Computed values

With MACE-MPA-0 (machine-learned potential), we obtain for cubic Ba₂AgO₆I [Fm3̄m, no. 225] a bulk modulus K of 67 GPa.

With PET-OMat-S (machine-learned potential), we obtain for MnCoPt2 [Pmmm] a bulk modulus K of 153 GPa.

Calculations on rhombohedral antimony(III) sulfide [R3̄m, no. 166] with SevenNet-0+D3(BJ) (machine-learned potential) yield a bulk modulus K of 45 GPa. In the lab, Sb2S3 (Pnma) shows a bulk modulus of 26.9 GPa.

Calculations on CaF2-type cobalt disilicide with GGA-PBEsol yield a bulk modulus K of 194 GPa. Measurements on CoSi2 (Fm-3m) find a bulk modulus of 158 GPa (298 K, 660 A film on Si(100), from fitted C11 and C12, Brillouin scattering).